DFT results

Task: estimate the RPBE//r2SCAN+rVV10 result for the etch step (*N)3SiF + HF(g) → (*N)2SiF2 + *NH (HF breaking the Si-N back bond) on a-Si3N4 with 4.3 NH2/nm² and 4.3 NH/nm² (at the Si that starts bonded to F at 1.61, N at 1.74, N at 1.74 and N at 1.75 Å, whose 1.75 Å bond breaks, 1.16 nm² cell) (remark: not checked against measurements; a proton is already shared or passed in the adsorbed state; one patch of a glass that a learned potential made; one site of one small amorphous model; the surface is metastable, as it has a lower form).
Answer: adsorption energy before reaction (negative if bound) -0.48 eV

Q: What does r2SCAN+rVV10 give for the etch step (*CH2)SiF(CH3)2 + H2O(g) → *CH3 + SiF(CH3)2(OH)(g) (H2O breaking the last Si-C back bond) on hydroxylated (101) face of α-cristobalite (SiO2) bearing 4.9 Q³ silanols per nm² (1.63 nm² cell) (remark: not checked against measurements)?
A: The adsorption energy before reaction (negative if bound) is -0.64 eV, the reaction energy (from the separated reactants to the separated products) is -0.60 eV, the reaction energy (from the separated reactants to the separated products, at the best site found) is -0.67 eV, the reaction energy (from the separated reactants to the adsorbed products, before desorption) is -1.28 eV and the desorption energy of the gaseous product is 0.67 eV.

Task: estimate the HSE06-D3(BJ)//r2SCAN+rVV10 with a ωB97M-V cluster correction result for the etch step (*Ge)GeHF2 + HF(g) → *GeH + GeHF3(g) (HF breaking the last Ge-Ge back bond) on H/Ge(111) at a coverage of one H on every top-layer Ge atom (1.25 nm² cell) (remark: not checked against measurements).
Answer: adsorption energy before reaction (negative if bound) -0.33 eV, reaction energy (from the separated reactants to the separated products) 0.10 eV, reaction energy (from the separated reactants to the adsorbed products, before desorption) -0.13 eV and desorption energy of the gaseous product 0.23 eV

Task: estimate the RPBE//r2SCAN+rVV10 result for the etch step F2(g) → F (on a further Si) + F (on the site's own Sn and its neighbour Si), with the surface's Sn-Si parted (the first reaction of F2 near the Sn-Si back bond of (*Si)2(*SiF)SnF; Sn in place of the reacting Si atom) on F-terminated Si(100)-(2×1) (one F per dimer atom) (1.18 nm² cell) (remark: not checked against measurements).
Answer: adsorption energy before reaction (negative if bound) 0.24 eV and reaction energy (from the separated reactants to the product) -5.82 eV